Calculated properties

Measurements on MnO (manganosite, Fm-3m) find a formation enthalpy of -385.22 kJ/mol (298 K, calorimetry).
Task: estimate the r2SCAN+U result for B8 MnO.
Answer: formation enthalpy -1.86 eV per atom

Task: estimate the r2SCAN+U result for CuHg3O4 (P-4).
Answer: formation enthalpy -0.49 eV per atom

Q: What does r2SCAN meta-GGA give for K2Na2Ca2Hg2BiSbAs2 (Pmn21)?
A: The formation enthalpy is -0.70 eV per atom.

Q: What does r2SCAN+U give for CrTaO4 (P2/m, no. 10)?
A: The formation enthalpy is -2.80 eV per atom.

Task: estimate the r2SCAN+D4 result for GeSb4Se4 (P-3m1, no. 164).
Answer: formation enthalpy -0.17 eV per atom

As measured, ZrSiO4 (zircon, I41/amd) has a formation enthalpy of -3.5138 eV/atom (298 K).
Q: What does r2SCAN meta-GGA give for reidite (ZrSiO4) (I41/a)?
A: The formation enthalpy is -3.37 eV per atom.

Q: What does r2SCAN meta-GGA give for Sr3Ti2TaO9 (P-3c1, no. 165)?
A: The formation enthalpy is -3.39 eV per atom.

Task: estimate the r2SCAN meta-GGA result for YAlB4 (Cmmm).
Answer: formation enthalpy -0.54 eV per atom